{"compound": "polar orthorhombic (Pca21) ZrO2 with Sr on 3.12% of the cation sites and compensating vacancies on 1.56% of the O sites", "system": "(001) film at -3% biaxial strain, one quasi-random Zr31SrO63 cell, uniform polarization reversal with oxygen crossing the cation planes, through Pbcm", "method": "LDA", "remark": "the same calculation in r2SCAN+rVV10 missed its lab check; real films switch at far lower fields", "forward intrinsic coercive field (maximum-slope estimate from the switching path) [MV/cm]": 16.2, "Ec,int from the path's maximum slope, backward direction [MV/cm]": 20.2}
{"compound": "HfNiGe", "space_group": "Pnma", "system": "r2SCAN structure, axes b < a < c", "method": "r2SCAN + spin-orbit coupling", "specific Sharvin conductance, (111) plane [×10¹⁵ S/m²]": 0.0695}
{"compound": "amorphous InGaZnO_x (In/Ga/Zn molar ratio 3/1/2)", "system": "O atom (bonded to 3 In and 1 Zn; to 2 In and 1 Zn without the defect; 2.89 Å from the defect) at an O vacancy (charge +2; the missing O was bonded to 1 In and 3 Zn; nearest metals Zn at 2.2 Å, In at 2.3 Å, Zn at 2.5 Å, Zn at 2.5 Å and Zn at 3.4 Å)", "method": "r²SCAN", "remark": "not checked against measurements; a learned potential made the glass; without the cell's charged background, about 0.2 eV higher per unit of positive charge; with the core hole its sign may differ", "O 1s XPS binding energy shift (initial-state approximation) referenced to the mean of all O sites in the defect-free film [eV]": 0.70, "O 1s binding energy shift in the initial-state approximation, relative to the same atom without the defect [eV]": 0.66}
{"compound": "bare ruthenium(0001)", "system": "reaction MoCl5 → MoCl4* + Cl* at a full inhibitor layer of butylphosphonic acid (bound by BuPO3H2 → PC4H10O3* + ½ H2; 5.7 per nm²), less one molecule per cell,, 1.57 nm² of surface per supercell", "method": "optB88-vdW//r2SCAN+rVV10", "remark": "not checked against measurements; includes a rearrangement of the surface; its electronic state is in doubt; other bonds change too; the inhibitors move aside, over an unknown barrier; the reference layer relaxed to a lower form", "reaction energy to the adsorbed products, relative to the separated reactants [eV]": -2.82}
{"compound": "reaction CoCp(CO)2(g) + 2 SiH3CH3(g) → CoSi2(s) + C2H4(g) + 5/2 C2H2(g) + 2 CO(g) + 4 H2(g)", "method": "ωB97M-V with measured sublimation enthalpies and rev-vdW-DF2's formation energy of the solid", "remark": "this method missed its lab check", "enthalpy of reaction at 298 K [eV]": 4.75}
{"compound": "B3-type Al0.67Sc0.33N with B at 12.5% cation-site occupancy", "system": "no applied stress, one SQS realization with cell contents Al26Sc16B6N48", "method": "LDA", "remark": "not checked against measurements", "a-axis lattice constant [angstrom]": 4.422}
{"compound": "monoclinic hafnium oxide", "system": "Cu_Hf center, charge +1, spin 1, about C1 symmetry, nucleus: Cu with 4 O at 1.80 to 1.84 Å, part of the defect, 1.84 Å from the atom with the most spin", "method": "PBEsol on HSE06 geometries", "remark": "not checked against measurements; a lower, rearranged state exists; the ground state is unsure", "⁶³Cu NQCC (eQV_zz/h) [MHz]": 69.3}
{"compound": "amorphous InGaZnO4 of low density (5.24 g/cm³)", "system": "Ga atom (bonded to 4 O at 1.80 to 1.90 Å), defect-free, quenched sample 3", "method": "r2SCAN with semicore states", "remark": "such values missed their lab check; a learned potential made the glass", "⁷¹Ga QCC (C_Q) [MHz]": 21.0}
{"compound": "bixbyite indium oxide", "space_group": "Ia-3, cubic", "system": "Mg_In center, charge +1, spin 1, on the In site with 6 O at a mean 2.19 Å, about C1 symmetry, nucleus: In with 6 O at 2.13 to 2.20 Å, 2.2 Å from the atom with the most spin", "method": "PBEsol on HSE06 geometries", "remark": "a lower, rearranged state exists", "CQ(¹¹⁵In) [MHz]": -90.1, "atomic spin population (Voronoi partitioning) [electrons]": -0.007}
{"compound": "Ga–N bond cleavage in Ga(OH)2(H2O)-NHGa(OH)2(H2O) (a cluster model of GaN) by HF together with H3O⁺ in aqueous solution", "system": "pathway with the new ligand coordinating to the metal first, 3 additional explicit waters, preformed etchant complex at 1 mol/L", "method": "ωB97M-V/SMD//B3LYP-D4", "remark": "this method missed its lab check; the change with temperature is unreliable; the metal has fewer neighbors than in many solids, so may react far more easily than its film; the metal may hold too few waters; ωB97M-V's barriers on metals are below measured ones; forms with a further bridge, which can be much lower, were left out", "ΔG‡ at 80 °C (maximum rise in G from the reactants or any prior minimum) [kJ/mol]": 77.3, "lg(k/s⁻¹) per bond from Eyring theory at 80 °C and c(preassociated etchant) = 1 mol/L": 1.4}
{"compound": "3C-SiC", "space_group": "F-43m", "system": "Nb on C's site, charge +3, Nb relaxed off the site, like an interstitial beside a vacancy", "method": "HSE06 (partly with r2SCAN force constants) + T-matrix", "remark": "not checked against measurements; the defect's scattering is probably a little low; a weak resonance can come from the cell's size", "phonon frequency at the scattering resonance [THz]": 4.6}
{"compound": "hydroxylated rutile SnO2(110) with terminal OH at 4.7 nm⁻² and bridging OH at 4.7 nm⁻²", "system": "reaction O-H* + InCl3 → O-InCl2* + HCl (first ligand exchange), slab model with a 1.29 nm² lateral cell", "method": "RPBE//r2SCAN+rVV10", "remark": "not checked against measurements; other bonds change too; sensitive to the slab's thickness", "reaction energy from separated reactants to separated products [eV]": 0.36, "energy change from separated reactants to products still adsorbed on the surface [eV]": 0.43, "energy of desorption of the gaseous product [eV]": -0.07}
{"compound": "Ni3Al", "space_group": "Pm-3m", "system": "H trapped at a vacancy of Ni, H next to 5 Ni", "method": "PBEsol on rescaled r2SCAN geometries", "remark": "not checked against measurements; run without spin, though r2SCAN would give the crystal moments", "ZPE-uncorrected E_bind(H_i–vacancy) with attraction taken as positive [eV]": 0.24, "H–vacancy binding energy (relative to interstitial H, positive for attraction, with r2SCAN ZPE correction) [eV]": 0.24}
{"compound": "amorphous Al2O3 with 7.2 OH per square nanometre, following O-H* + MoOCl4 → O-MoOCl3* + HCl", "system": "H2 adsorbed, 1.11 nm² of surface per supercell", "method": "ωB97M-V//r2SCAN+rVV10", "remark": "not checked against measurements; one patch of a glass that a learned potential made; the slab has a lower form", "molecular E_ads, negative for exothermic adsorption [eV]": -0.15}
{"compound": "N on O's site in amorphous In-Ga-Zn oxide (In:Ga:Zn = 4:1:1)", "system": "at an O site originally bonded to Ga at 1.98 Å, In at 2.11 Å, In at 2.23 Å, In at 2.43 Å", "method": "DD-PBE0", "remark": "a learned potential made the glass; not checked against measurements, and a related check on crystals missed; a single hole may be bound too weakly; one site in one model", "effective U of the defect [eV]": -0.13}
{"compound": "H2S adsorbed on a bare anatase TiO2(001) slab", "system": "molecular adsorption, coverage 0.78 nm⁻²", "method": "RPBE-D3//r2SCAN+rVV10", "remark": "not checked against measurements; the real surface's reconstruction is left out; at best metastable, as a reacted form is lower in r2SCAN+rVV10; a bond of the surface opens", "adsorption energy, defined as E(adsorbate/surface) − E(surface) − E(free adsorbate) [eV]": -0.77}
{"compound": "gaseous SiMeCl", "system": "name: chloro(methyl)silicon", "method": "ωB97M-V//ωB97X-D3(BJ)", "ground-state multiplicity": 1}
{"compound": "gaseous RuCpCl", "system": "name: chloro(cyclopentadienyl)ruthenium", "method": "binary-encounter-Bethe (BEB) theory on Hartree-Fock orbitals with an ωB97M-V threshold", "remark": "not checked against measurements; Hartree-Fock's electronic state may differ from DFT's", "8 eV total electron ionisation (EI) cross-section [Å²]": 0.00856, "10 eV total electron ionisation (EI) cross-section [Å²]": 0.367, "12 eV total electron ionisation (EI) cross-section [Å²]": 1.26, "15 eV total electron ionisation (EI) cross-section [Å²]": 3.43, "20 eV total electron ionisation (EI) cross-section [Å²]": 7.33, "30 eV total electron ionisation (EI) cross-section [Å²]": 12.9}
{"compound": "O at the metal/ceramic-type coincidence boundary joining Cu(111) to the Si-terminated (111) face of 3C-SiC", "system": "energetically preferred interstitial site, solute coverage of one atom per 0.72 nm², surface unit cells matched 13:9, relative rotation 13.9°, -1.4% and -1.4% strain on SiC", "method": "r²SCAN", "remark": "not checked against measurements; an idealized interface, with no sites tried inside the SiC", "segregation energy from interstitial solution in bulk copper (negative when the solute is bound) [eV]": -2.67}
{"compound": "OsSi", "space_group": "Pm-3m", "system": "interstitial Os, Os-Os dumbbell on Os's site, oriented about ⟨01-1⟩", "method": "r²SCAN", "defect relaxation volume (108-site supercell) [Å³]": 30.5, "Bader charge of the Os interstitial [e]": -1.44}
{"compound": "bare Cu(111)", "system": "reaction HCOOH → O2CH* + H* (by O-H scission), 0.88 nm² cell", "method": "optB88-vdW//r2SCAN+rVV10", "remark": "not checked against measurements", "reaction energy to the adsorbed products, relative to the separated reactants [eV]": -0.78}
{"compound": "CH3NCHC/CoSi(100) with mixed Co/Si termination", "method": "optB88-vdW//rev-vdW-DF2", "remark": "the same calculation in rev-vdW-DF2 missed its lab check", "formation energy referenced to gas-phase CH4, NH3 and H2 [eV]": 2.88}
{"compound": "gas-phase reaction [Li(NMe2)]2 → 2 Li(NMe2)", "method": "a collision-limit estimate on PBE0-D3(BJ)", "remark": "not checked against measurements", "maximum possible log10 k∞ at 200 °C, k∞ in s⁻¹": -7.6, "maximum possible log10 k∞ at 300 °C, k∞ in s⁻¹": -3.0, "maximum possible log10 k∞ at 400 °C, k∞ in s⁻¹": 0.2}
{"compound": "polar orthorhombic (Pca21) HfO2 with B on 6.25% of the cation sites and compensating vacancies on 1.56% of the O sites", "system": "stress-free, one quasi-random Hf30B2O63 cell, uniform polarization reversal through the tetragonal structure", "method": "r2SCAN+rVV10", "remark": "the tetragonal structure is distorted", "average displacement of the anions with respect to the cations [angstrom]": 0.515, "effective charge of an anion over its travel [e]": -1.97}